{"formula": "H-terminated Si(100)-(2×1) (one H per dimer atom)", "case": "surface Si atom (bonded to 3 Si, and to Ni of the adsorbate; 0.1 Å below the adsorbate-free surface's top heavy atom) beside the adsorbed product of the step Si-H* + Ni(acac)2 → Si-Ni(acac)* + Hacac, coverage 0.85 per nm²", "xc": "HSE06 ΔSCF on r²SCAN+rVV10 geometries", "remark": "its lab check passed, but had no case like this; the product may have lower forms", "Si 2p3/2 core ionization energy (relative to the vacuum level of the surface with no adsorbate, calibrated using one experimental peak) [eV]": 103.85, "Si 2p3/2 chemical shift referenced to the substrate's own Si 2p3/2 line [eV]": -0.06}